Zr4CN3 (Pm-3m) was studied in GGA-PBEsol, where its bulk modulus equals 262 GPa.